Simulation summary

In₂NbRh₃ in P4/mmm / PBEsol / volume: 15.9 Å³ per atom
Cu₃Pd₃Pt in R3̄ / SevenNet-l3i5 (machine-learned potential) / volume: 13.9 Å³ per atom
NNp₂Sb in R3̄m / PBEsol / volume: 19.1 Å³ per atom
Pd2Au5Ag2 in C2/m / PBEsol / volume: 16.3 Å³ per atom